Simulation summary

With PET-OMAD-S (machine-learned potential), we obtain for BrCl2K3 (I4/mmm) (+2% uniaxial deformation along [110]) a lowest Γ-point phonon frequency excluding acoustic modes (imaginary reported as negative) of 39.37 cm⁻¹.